DFT results

According to PBEsol on rescaled r2SCAN geometries, fluorine trapped by the ruthenium vacancy in Al3Ru2 (I4/mmm, #139) (remark: not checked against measurements) has a log10 of the vacancy-to-host-atom ratio at which half of the fluorine is trapped at 100 °C of -41.1, a log10 of the vacancy-to-host-atom ratio at which half of the fluorine is trapped at 400 °C of -22.8 and a log10 of the vacancy-to-host-atom ratio at which half of the fluorine is trapped at 800 °C of -14.3.

At the RPBE on rescaled r2SCAN geometries level, fluorine trapped by the molybdenum vacancy in AlMo3 (Pm-3n, #223) (remark: not checked against measurements) shows a log10 of the vacancy-to-host-atom ratio at which half of the fluorine is trapped at 100 °C of -42.8, a log10 of the vacancy-to-host-atom ratio at which half of the fluorine is trapped at 400 °C of -24.1 and a log10 of the vacancy-to-host-atom ratio at which half of the fluorine is trapped at 800 °C of -15.4.